Relaxed structures from a DFT study of the gas-phase ligand exchange Hf(N(CH3)2)3Cp + AlH3 → HfH(N(CH3)2)2Cp + AlH2(N(CH3)2)

They can include metastable forms and fragments. Learned potentials proposed many of the starting structures.

The products' complex (1 Al, 11 C, 26 H, 1 Hf and 3 N atoms, singlet), relaxed in ωB97X-D3(BJ):
42
pbc="F F F"
Hf -0.591 -0.086 -0.313
C -0.52 3.181 -0.609
H -0.243 4.156 -0.168
H -0.072 3.13 -1.611
H -1.619 3.143 -0.703
N -0.032 2.074 0.22
C -0.511 2.262 1.601
H -0.331 1.359 2.207
H -1.596 2.447 1.61
H 0.01 3.099 2.1
C -0.525 -2.897 0.894
H 0.014 -3.24 1.799
H 0.186 -2.961 0.054
H -1.335 -3.629 0.701
N -1.037 -1.55 1.046
C -1.922 -1.439 2.188
H -2.327 -0.42 2.263
H -2.782 -2.133 2.108
H -1.394 -1.676 3.134
C 1.86 -0.518 1.733
H 1.673 -1.596 1.863
H 2.886 -0.296 2.08
H 1.167 0.019 2.392
N 1.683 -0.117 0.326
C 2.648 -0.869 -0.486
H 2.443 -1.955 -0.453
H 3.678 -0.72 -0.114
H 2.623 -0.538 -1.532
C 0.181 0.018 -2.718
H 1.122 0.519 -2.944
C 0.015 -1.348 -2.353
H 0.807 -2.093 -2.28
C -1.367 -1.581 -2.139
H -1.821 -2.525 -1.838
C -2.053 -0.359 -2.349
H -3.123 -0.196 -2.242
C -1.096 0.62 -2.72
H -1.312 1.665 -2.935
Al 1.862 1.788 0.115
H -2.232 0.717 0.106
H 2.343 2.1 -1.381
H 2.641 2.444 1.349

An intermediate (1 Al, 11 C, 26 H, 1 Hf and 3 N atoms, singlet), relaxed in ωB97X-D3(BJ):
42
pbc="F F F"
Hf -0.06 0.192 0.364
C 2.595 -0.507 0.76
H 3.069 -1.459 1.067
H 2.236 -0.68 -0.276
H 3.375 0.275 0.692
N 1.5 -0.125 1.633
C 1.958 0.204 2.959
H 1.12 0.507 3.601
H 2.689 1.038 2.944
H 2.456 -0.658 3.445
C 0.638 -0.337 -2.712
H 1.584 -0.639 -2.242
H 0.008 -1.235 -2.807
H 0.88 0.033 -3.724
N -0.034 0.708 -1.918
C -1.251 1.128 -2.625
H -1.992 0.311 -2.689
H -1.716 1.987 -2.125
H -1.015 1.439 -3.659
C 0.173 -2.956 0.585
H 0.582 -3.677 -0.152
H -0.574 -3.506 1.194
H 0.986 -2.652 1.258
N -0.414 -1.801 -0.063
C -1.554 -2.186 -0.866
H -2.338 -2.686 -0.259
H -1.279 -2.89 -1.677
H -2.022 -1.31 -1.342
C -2.39 1.087 0.447
H -3.02 0.987 -0.435
C -1.546 2.188 0.758
H -1.395 3.079 0.147
C -0.917 1.917 1.997
H -0.185 2.554 2.492
C -1.361 0.647 2.444
H -1.049 0.137 3.355
C -2.278 0.138 1.491
H -2.788 -0.824 1.542
Al 1.146 2.2 -1.575
H 2.548 1.982 -2.309
H 0.358 3.581 -1.745
H 1.28 1.809 0.023
